Calculated properties

HfZrMoIr in F-43m, (110) surface, 11.5 Å film
functional: r²SCAN+SOC
density of states N(E) averaged over approximately E_F ± 0.2 eV: 0.888 states/eV per atom

CuSiO3 in Pmma, Mg_Si, doped with 12.5% magnesium
functional: r²SCAN+rVV10
remark: not the ground state
cell length a: 8.277 Å
cell parameter along the b axis: 2.848 Å
length of lattice vector c: 4.696 Å
mean distance between the dopant and its 4 nearest neighbours: 1.926 Å
relative change in volume per atom: -1.193 %

BaCuCrTe3 in P21/m, (010) surface, 10.5 Å film
functional: GGA-PBEsol
maximum local spin moment: 3.120 μ_B

Pt3Sn2 in Cmcm, neutral V_Sn (8-fold site), Pt-rich limit, 30-atom supercell
functional: r²SCAN
E_form: 1.1 eV

K2NiF4-type Sr2TiO4, (100) face, film 9.7 angstroms in thickness
functional: HSE06
VBM depth below vacuum: 4.8 eV

Si3C in Cmcm, neutral V_Si (next to 2 C), periodic cell with 32 atoms
functional: GFN1-xTB (tight binding)
density of states N(E) averaged over approximately E_F ± 0.4 eV: 0.310 states/eV per atom

LaAgAl4Ge2 in R-3m, (10-10) face, film 3.7 angstroms in thickness
functional: GGA-PBEsol
mean nearest-neighbour distance: 2.589 Å
distance between the top and bottom atomic planes of the slab: 4.404 Å
closest atom–atom distance: 2.439 Å

Ru2AlSi in P4/mmm
functional: r²SCAN
cell length a: 2.934 Å
length of lattice vector c: 5.907 Å
density: 8.399 g/cm³
mean nearest-neighbour distance: 2.525 Å
closest atom–atom distance: 2.504 Å

CaNi3Cu2 in Cmmm
functional: r²SCAN
cell length a: 4.911 Å
cell parameter along the b axis: 8.515 Å
length of lattice vector c: 3.956 Å
density: 6.891 g/cm³
mean nearest-neighbour distance: 2.501 Å
Cu–neighbour distance averaged over the 6 closest atoms: 2.434 Å

YPd3Al2 in P63/mmc
functional: optPBE-vdW
density of states N(E) averaged over approximately E_F ± 0.4 eV: 0.458 states/eV per atom

Sc2Zn in I4/mmm, (100) face, film 8.1 angstroms in thickness
functional: r²SCAN
mean nearest-neighbour distance: 2.854 Å
distance between the top and bottom atomic planes of the slab: 6.628 Å
closest atom–atom distance: 2.798 Å

Sc2Ru3Sn in P-3m1, Ir_Ru (next to 6 Sc and 2 Sn), 1/18 substitution
functional: r²SCAN
cell length a: 4.550 Å
length of lattice vector c: 5.435 Å
mean distance between the dopant and its 8 nearest neighbours: 2.784 Å
relative change in volume per atom: 0.062 %

TlHBr2, (100) slab, around 7 Å in thickness, indices relative to the ordered structure's axes, outermost Br exchanged for Cl
functional: HISS+SOC
CBM depth below vacuum: 3.2 eV

InSb-I, Sr_In, 1/16 substitution
functional: r²SCAN
remark: doubtful
net magnetic moment of the simulation cell (spin only): 0.219 μ_B
maximum local spin moment: 0.015 μ_B

MgZnO2 in P63mc, neutral Mg vacancy, 32-atom cell
functional: GGA-PBEsol
net magnetic moment of the simulation cell (spin only): 1.999 μ_B
maximum local spin moment: 0.392 μ_B

NbAs in I41md, Cd substituting for Nb, 1 in 18
functional: HSE06
remark: doubtful
ΔE_sub: 3.9 eV

BaZnO2 in Pna21, (010) surface, 3.7 Å film
functional: HSE06
E_surf: 0.4 J m-2

Al3GaBP5 in Cm
functional: TASK
hole effective mass (harmonic mean over directions): 0.313 m0

ScAuCuGa in F-43m
functional: PET-OMAD-S (machine-learned potential)
bulk modulus B: 114 GPa

2H delafossite YCuO2, Au_Cu, 1/8 substitution
functional: HSE06
cell length a: 3.530 Å
length of lattice vector c: 11.47 Å
mean distance between the dopant and its 2 nearest neighbours: 1.978 Å
relative change in volume per atom: 0.935 %

MgZn3La4Sn4 in C2/m
functional: r²SCAN
density: 6.393 g/cm³
mean nearest-neighbour distance: 3.086 Å
cell length a: 6.389 Å
cell parameter along the b axis: 15.92 Å
length of lattice vector c: 6.388 Å
conventional unit cell angle β: 90.47 degrees

Mg3La3AuIn2 in P31m, Hg_In, 1/12 substitution
functional: HSE06
density of states N(E) averaged over approximately E_F ± 0.4 eV: 0.694 states/eV per atom

W2ZrMoS8 in Pmm2
functional: r²SCAN+rVV10
cell length a: 3.251 Å
cell parameter along the b axis: 12.34 Å
length of lattice vector c: 5.695 Å
density: 5.898 g/cm³
mean nearest-neighbour distance: 2.429 Å
Zr–neighbour distance averaged over the 6 closest atoms: 2.522 Å

Ni5GeAs2 in Immm, (001) face, film 16.8 angstroms in thickness
functional: LDA
workfunction: 5.0 eV

SrCa2Zn2Ga2 in R-3m, (11-20) surface, 4.5 Å film
functional: LDA
remark: doubtful: it includes the strain energy of another functional's geometry
E_surf: 1.0 J m-2

Rh3Pt12Cu in P4/mmm
functional: PBEsol+DMFT
highest long-lived on-site d-electron moment in the paramagnetic (PM) phase: 0.287 μ_B
maximum instantaneous local moment of a d shell: 1.300 μ_B

IrCoCu2Al6 in P3m1, Au_Ir, 1/4 substitution
functional: vdW-DF
density of states N(E) averaged over approximately E_F ± 0.4 eV: 0.250 states/eV per atom

Ir2Al3 in P-3m1, neutral V_Ir, Al-rich limit, 45-atom supercell
functional: SevenNet-0 (machine-learned potential)
E_form: -0.3 eV

CaLa2ThN4 in I4/mmm
functional: PET-OMat-S (machine-learned potential)
arithmetic mean of the Voigt and Reuss shear moduli: 59.95 GPa
Hill-averaged Young's modulus: 154.6 GPa
C11: 198.1 GPa
C12: 98.96 GPa
C13: 86.75 GPa
C33: 164.9 GPa

CaNbO3 in R3c, (11-20) face, film 11.1 angstroms in thickness
functional: BEEF-vdW
remark: doubtful: it includes the strain energy of another functional's geometry
E_surf: 1.1 J m-2

Y2Ir3PdGa4 in C222, Co_Ir (4-fold site), 1/9 substitution
functional: MACE-MPA-0 (machine-learned potential)
ΔE_sub: 0.8 eV

SrMgPdGe2 in I-4m2, Ag substituting for Pd, 1 in 5
functional: HSE12
density of states N(E) averaged over approximately E_F ± 0.4 eV: 0.220 states/eV per atom